Calculations on the reaction Ru(tmm)(CO)3 → Ru(tmm)(CO)2* + CO (Ru(tmm)(CO)3 = tricarbonyl(trimethylenemethane)ruthenium) on Si(100)-(2×1), with one Cl on each dimer atom (1.18 nm² cell) with r²SCAN+rVV10 yield a bond distance of the new Ru-Cl bond in the final state of 2.55 Å.